## BaRhO$_{6}$Cl (P312, No. 149)
r²SCAN results
remark: doubtful: two programs disagree under PBEsol
reciprocal of the direction-averaged inverse hole effective mass: 2.838 m0

## B$_{2}$GaAl$_{2}$N$_{5}$ (I$\bar{4}$m2, No. 119)
GGA-PBEsol results
reciprocal of the direction-averaged inverse hole effective mass: 1.035 m0

## SiSe$_{2}$ (P$\bar{3}$m1, No. 164), (0001) biaxial strain, ε$_{∥}$ = +2.25%, ε$_{⊥}$ = 0
LDA (VWN) results
reciprocal of the direction-averaged inverse hole effective mass: 0.409 m0

## Ba2TlNbO6 (R-3), +1.6% uniaxial strain along [0001]
LDA results
remark: doubtful
reciprocal of the direction-averaged inverse hole effective mass: 0.692 m0

## AgZnGaS$_{3}$ (Cm, No. 8), biaxial ε$_{∥}$ = +2%, (001) plane
GGA-PBEsol results
remark: doubtful
reciprocal of the direction-averaged inverse hole effective mass: 1.163 m0

## Ce$_{2}$HfO$_{6}$ (P$\bar{3}$m1, No. 164), -3% strain applied along the [0001] axis
LAK results
reciprocal of the direction-averaged inverse hole effective mass: 1.835 m0
E$_{strain}$: 6.549 meV atom⁻¹
uniaxial normal stress (compression negative): -5.221 GPa

## BaSr$_{3}$SeTe$_{3}$ (Amm2, No. 38)
mTASK results
reciprocal of the direction-averaged inverse hole effective mass: 0.523 m0

## Li2Nb2Se3S (P3m1)
optB88-vdW results
reciprocal of the direction-averaged inverse hole effective mass: 0.668 m0

## SiGe$_{4}$ (R$\bar{3}$m, No. 166), P = 3 GPa
mBJ results
reciprocal of the direction-averaged inverse hole effective mass: 0.146 m0

## Li$_{12}$As$_{2}$BiP (Imm2, No. 44)
r²SCAN results
remark: doubtful
reciprocal of the direction-averaged inverse hole effective mass: 0.429 m0

## n-butane (C$_{4}$H$_{10}$), (001) biaxial strain, ε$_{∥}$ = -3.6%, ε$_{⊥}$ = 0
SCC-DFTB+LJ (tight binding) results
remark: doubtful
reciprocal of the direction-averaged inverse hole effective mass: 4.147 m0

## CuAgTlAlS$_{4}$ (I$\bar{4}$, No. 82)
r²SCAN results
reciprocal of the direction-averaged inverse hole effective mass: 0.388 m0

## Cd$_{2}$Sn$_{2}$SiO$_{8}$ (C2/m, No. 12), P = 2.5 GPa
GGA-PBEsol results
remark: doubtful
reciprocal of the direction-averaged inverse hole effective mass: 1.550 m0

## KLaZr$_{2}$O$_{6}$ (P4/mmm, No. 123)
GGA-PBEsol results
remark: doubtful
reciprocal of the direction-averaged inverse hole effective mass: 1.584 m0

## MgCd$_{2}$Te$_{3}$ (P3m1, No. 156)
r²SCAN results
reciprocal of the direction-averaged inverse hole effective mass: 0.285 m0

## W$_{3}$Se$_{3}$S$_{2}$Te (Cm, No. 8)
rev-vdW-DF2 results
reciprocal of the direction-averaged inverse hole effective mass: 0.876 m0

## SnO (Cmce, No. 64), P = 4 GPa
mBEEF results
reciprocal of the direction-averaged inverse hole effective mass: 0.772 m0

## Be$_{2}$Mg$_{5}$S$_{4}$Se$_{3}$ (R3m, No. 160)
r²SCAN results
reciprocal of the direction-averaged inverse hole effective mass: 0.707 m0

## C3H3BrN2O3 (P21/m), +1% biaxial strain in the (100) plane, other dimensions held
r2SCAN+D3(BJ) results
remark: doubtful
reciprocal of the direction-averaged inverse hole effective mass: 2.889 m0

## C2H7N3S2 (P-1), at 3 GPa
rVV10 results
remark: doubtful: the cell may not be fully relaxed
reciprocal of the direction-averaged inverse hole effective mass: 3.114 m0

## Ag$_{2}$MoTe$_{4}$ (I$\bar{4}$2m, No. 121)
rVV10+U results
remark: doubtful: the gap is so narrow that the bands may be inverted
reciprocal of the direction-averaged inverse hole effective mass: 0.547 m0

## tetragonal SrHfO$_{3}$ (I4/mcm, No. 140), P = 3 GPa
GGA-PBEsol results
remark: doubtful
reciprocal of the direction-averaged inverse hole effective mass: 2.442 m0

## Ba4Cu4TeSSe4 (P-1)
r²SCAN results
remark: doubtful
reciprocal of the direction-averaged inverse hole effective mass: 0.767 m0

## TaI$_{3}$Br (C2/m, No. 12)
optB88-vdW results
remark: doubtful
reciprocal of the direction-averaged inverse hole effective mass: 0.745 m0